Within r2SCAN+rVV10, a free-standing (-111) film of 6 cation layers cut from monoclinic (P21/c) ZrO2 (with 2 H2O taken up on each face, doped with 2 La for Zr and 1 O vacancy per 44 Å² cell, dopants in the middle layers) (remark: not checked against measurements; sensitive to the arrangement of H) is found to have an unsigned change in vacuum-level step relative to the undoped film of 0.32 eV.